{"compound": "monoclinic AlScHgSe2Te2", "space_group": "C2", "system": "using the HgAlGaSe2Te2 cell parameters", "method": "hybrid DFT (HSE06)", "electron effective mass [m_e]": 0.23}
{"compound": "B2 cesium bromide", "system": "(110) plane strained biaxially by -0.8%", "method": "vdW-DF2", "electron effective mass [m_e]": 0.32}
{"compound": "monoclinic Ga2In2P3As", "space_group": "Pm", "method": "DFT-PBEsol", "remark": "doubtful: the gap is so narrow that the bands may be inverted", "electron effective mass [m_e]": 0.05}
{"compound": "rhombohedral Sc4Sr3O9", "space_group": "R3", "method": "hybrid DFT (HSE06)", "electron effective mass [m_e]": 0.69}
{"compound": "tetragonal C3H9In", "space_group": "P4_2/n", "system": "under 4.5 GPa", "method": "DFT (LDA)", "electron effective mass [m_e]": 0.82}
{"compound": "rhombohedral SnIn2SrO6", "space_group": "R-3", "system": "(0001) plane strained biaxially by -0.5%", "method": "DFT-PBEsol", "electron effective mass [m_e]": 0.33}
{"compound": "monoclinic Ga2Si2O7", "space_group": "C2/m", "system": "-3.6% uniaxial strain parallel to [001]", "method": "DFT-PBEsol", "electron effective mass [m_e]": 0.38}
{"compound": "COTe", "space_group": "R3m", "method": "PBEsol+D3", "electron effective mass [m_e]": 0.93}
{"compound": "trigonal PtHf3S8", "space_group": "P-3m1", "method": "vdW-DF2", "electron effective mass [m_e]": 0.70}
{"compound": "HfSiO4", "space_group": "Cmmm", "system": "+2.4% biaxial strain in the (010) plane, other dimensions held", "method": "DFT (r2SCAN)", "electron effective mass [m_e]": 0.50}
{"compound": "rhombohedral AuLi3S2", "space_group": "R32", "method": "HSE12s", "electron effective mass [m_e]": 0.63}
{"compound": "hexagonal silver bifluoride", "space_group": "P6_3/mmc", "method": "TASK", "electron effective mass [m_e]": 0.65}
{"compound": "elpasolite YbNaCs2Cl6", "method": "mBEEF", "electron effective mass [m_e]": 1.55}
{"compound": "triclinic C10H18Br2N4S2Sn", "space_group": "P-1", "system": "+2.4% uniaxial strain parallel to [010]", "method": "r²SCAN+rVV10", "remark": "doubtful: the cells may differ in a second way, such as a distortion that only some of them made, so their differences needn't come from the stated change", "electron effective mass [m_e]": 2.44}
{"compound": "alpha-nitrogen", "space_group": "Pa-3", "system": "sheared by +0.75% between the [001] and [110] axes", "method": "HSE06+D3(BJ)", "electron effective mass [m_e]": 1.55}
{"compound": "orthorhombic ReTaTe4", "space_group": "Pmma", "method": "r²SCAN+rVV10", "electron effective mass [m_e]": 1.41}
{"compound": "trigonal ZnPb3SeTe3", "space_group": "P3m1", "method": "TASK", "electron effective mass [m_e]": 0.51}
{"compound": "Au4CoSn2S7", "space_group": "C2", "method": "WC", "remark": "not the ground state; doubtful: the result may owe much to the strain of another method's geometry", "electron effective mass [m_e]": 4.64}
{"compound": "triclinic C12H10Cl2ZnN2O4", "space_group": "P-1", "method": "r²SCAN+D3(BJ)", "electron effective mass [m_e]": 2.49}
{"compound": "rhombohedral Sb2S2Se", "space_group": "R3m", "method": "rev-vdW-DF2", "remark": "doubtful", "electron effective mass [m_e]": 0.55}
{"compound": "AlBiO3", "space_group": "C2/m", "system": "+2% biaxial strain in the (001) plane", "method": "AM05", "electron effective mass [m_e]": 0.80}
{"compound": "cubic RhAgCs2Cl6", "space_group": "Fm-3m", "system": "using the Rb2AgRhCl6 cell parameters", "method": "DFT (r2SCAN)", "electron effective mass [m_e]": 0.46}
{"compound": "orthorhombic ordered In0.4Ga0.6P", "space_group": "Imm2", "system": "(100) plane strained biaxially by +1.6%", "method": "DFT-PBEsol", "electron effective mass [m_e]": 0.07}
{"compound": "rhombohedral Ag2LuNaCl6", "space_group": "R3", "system": "under 6 GPa", "method": "DFT (LDA)", "electron effective mass [m_e]": 0.38}
{"compound": "trigonal AlB2N2P", "space_group": "P3m1", "method": "DFT (r2SCAN)", "electron effective mass [m_e]": 0.40}
{"compound": "rhombohedral Zn2HgMg2Se5", "space_group": "R3m", "method": "DFT-PBEsol", "electron effective mass [m_e]": 0.09}
{"compound": "rhombohedral Ge2BiNbO6", "space_group": "R3", "system": "using the Sn2BiNbO6 cell parameters", "method": "HLE17", "remark": "doubtful", "electron effective mass [m_e]": 4.23}
{"compound": "rhombohedral PdSrAs2O6", "space_group": "R3m", "method": "hybrid DFT (HSE06)", "electron effective mass [m_e]": 0.97}
{"compound": "ordered PbSe0.5Te0.5", "system": "nanosheet", "method": "rMS-RPBEl", "electron effective mass [m_e]": 0.15}
{"compound": "rhombohedral BiLaZn2O6", "space_group": "R-3", "method": "hybrid DFT (HSE06)", "electron effective mass [m_e]": 0.45}
{"compound": "Rb2PbHfSe4", "space_group": "P2/m", "method": "DFT (r2SCAN)", "remark": "doubtful", "electron effective mass [m_e]": 0.58}
{"compound": "triclinic C16H4F6P2O2", "space_group": "P-1", "method": "DFT-PBEsol", "electron effective mass [m_e]": 3.27}